[Ru(C6H15NO3)(H2O)3]³⁺(aq) (octahedral, doublet, ligand bound by 2 alcohol OH and 1 amine N, protonated at alcohol O and coordinated alcohol O ×2; ligand, in any protonation state: triethanolamine) was studied in ωB97M-V/SMD//B3LYP-D4 with no outer waters, where its HOMO energy equals -10.558 eV, its LUMO energy (may be a diffuse state) equals -1.641 eV, its continuum solvation energy equals -1698.9 kJ/mol and its dipole moment (about the center of mass) equals 5.94 D.
[WOF4(OH)]- in aqueous media (octahedral, singlet) was studied in ωB97M-V/SMD//B3LYP-D4 with no outer waters, where its HOMO energy equals -11.890 eV, its LUMO energy (may be a diffuse state) equals -0.268 eV, its continuum solvation energy equals -227.3 kJ/mol and its dipole moment (about the center of mass) equals 3.23 D.
[Mn(NH3)3(H2O)3]²⁺ dissolved in water (octahedral, sextet) was studied in ωB97M-V/SMD//B3LYP-D4 with no outer waters, where its HOMO energy equals -9.130 eV, its LUMO energy (may be a diffuse state) equals 0.427 eV, its continuum solvation energy equals -820.7 kJ/mol and its dipole moment (about the center of mass) equals 3.13 D.
Within ωB97M-V/SMD//B3LYP-D4 with no outer waters, aqueous [La(NH3)(OH)(H2O)7]²⁺ (tricapped trigonal prismatic, singlet) is found to have a HOMO energy of -10.373 eV, a LUMO energy (may be a diffuse state) of 0.282 eV, a continuum solvation energy of -919.8 kJ/mol and a dipole moment (about the center of mass) of 8.13 D.
aqueous [CrOF4(H2O)] (distorted octahedral, singlet) was studied in ωB97M-V/SMD//B3LYP-D4 with no outer waters, where its HOMO energy equals -12.341 eV, its LUMO energy (may be a diffuse state) equals -4.160 eV, its continuum solvation energy equals -33.9 kJ/mol and its dipole moment equals 2.55 D.
Within ωB97M-V/SMD//B3LYP-D4 with no outer waters, [Co(C2H8N2)(OH)(H2O)2]+ in water (trigonal bipyramidal, quartet, ligand bound by 2 amine N; ligand, in any protonation state: ethylenediamine) is found to have a HOMO energy of -9.246 eV, a LUMO energy (may be a diffuse state) of 0.668 eV, a continuum solvation energy of -315.0 kJ/mol and a dipole moment (about the center of mass) of 7.53 D.
[Hf(H3SiO4)(OH)4(H2O)]- in aqueous media (octahedral, singlet, ligand bound by 1 O, protonated at O ×3; ligand, in any protonation state: silicate) was studied in ωB97M-V/SMD//B3LYP-D4 with no outer waters, where its HOMO energy equals -10.316 eV, its LUMO energy (may be a diffuse state) equals 0.633 eV, its continuum solvation energy equals -336.3 kJ/mol and its dipole moment (about the center of mass) equals 9.80 D.
Within ωB97M-V/SMD//B3LYP-D4 with no outer waters, [Co(C2O4)(OH)(H2O)3]- in aqueous media (octahedral, quartet, ligand bound by 2 carboxyl O; ligand, in any protonation state: oxalate) is found to have a HOMO energy of -8.899 eV, a LUMO energy (may be a diffuse state) of 0.701 eV, a continuum solvation energy of -416.0 kJ/mol and a dipole moment (about the center of mass) of 13.15 D.